We ran PBEsol+D3 on monoclinic Mg₂CdTeSe₂ (space group Cc, #9) (remark: doubtful: it includes the strain energy of another functional's geometry) and found that its heat of formation is -0.85 eV/atom.

We ran HSE06 on orthorhombic TiNi₂ (space group Cmcm, #63) (-1% uniaxial strain along [010]) (remark: doubtful; without LO-TO splitting) and found that its maximum zone-center phonon frequency (no LO-TO splitting) is 303 cm⁻¹.

When tetragonal K₂NaVO₈ (space group I-42m, #121) is calculated with r2SCAN, the average volume per atom is 13.2 Å³ per atom.

When HgMg3SeTe3 (space group Amm2) is calculated with HSE06, the average volume per atom is 32.2 Å³ per atom.

When trigonal CaY₂Te₃ (space group P-3m1, #164) is calculated with r2SCAN (remark: doubtful), the ρ_ph(300 K) in the ab plane is 75.77 micro-ohm cm, the ρ_ph(300 K) along c is 466.0 micro-ohm cm, the electron-phonon mass enhancement parameter λ is 0.699 and the electron mean free path (EMFP) at 300 K is 3.249 nm.

We ran HSE06 on tetragonal Rb₄SSe (space group P4/mmm, #123) (remark: doubtful) and found that its harmonic mean of the directional hole effective masses is 2.589 m0.

We ran PET-MAD-S 1.6 (machine-learned potential) on monoclinic Sn₅GeSi₃C (space group Cm, #8) (at 1.5 GPa) and found that its average volume per atom is 24.3 Å³ per atom.

We ran PBEsol on cubic Y₆LuScO₂ (space group Fm-3m, #225) and found that its average volume per atom is 22.4 Å³ per atom.

We ran PBEsol on tetragonal SrAu₅Zn (space group I-4m2, #119) and found that its average volume per atom is 19.1 Å³ per atom.

When rhombohedral ZrV₂N₃ (space group R32, #155) (on the lattice of ZrNb2N3) is calculated with optB88-vdW, the DOS near E_F (about ±0.4 eV) is 0.504 states/eV per atom, the degree of spin polarisation around E_F is -10.47 % and the largest atomic spin magnetic moment is 1.198 μ_B.

We ran DSH on orthorhombic TeSe₃O₈ (space group Ama2, #40) and found that its theoretical E_g is 5.84 eV.

When trigonal In₂ZrF₆ (space group P-3m1, #164) (-1.2% biaxial strain in the (0001) plane) is calculated with LDA, the ΔE vs. the undeformed cell is 0.989 meV/atom and the average in-plane normal stress (+ tensile, − compressive) is -0.589 GPa.

We ran PBEsol on rhombohedral GdGa₃O₆ (space group R3, #146) (+1.2% uniaxial strain along [0001]) (remark: without LO-TO splitting) and found that its maximum zone-center phonon frequency (no LO-TO splitting) is 660 cm⁻¹.

We ran PBEsol on rhombohedral Ca₂AuO₂Br (space group R-3m, #166) (-4.5% biaxial strain in the (0001) plane, other dimensions held) and found that its theoretical minimum direct energy gap is 2.789 eV.

We ran PBEsol on cubic Hf₄O (space group Pm-3m, #221) and found that its intrinsic resistivity at 300 K is 19.5 micro-ohm cm.

We ran PBEsol on orthorhombic Ru₂CuAl₃ (space group Amm2, #38) and found that its average volume per atom is 13.4 Å³ per atom.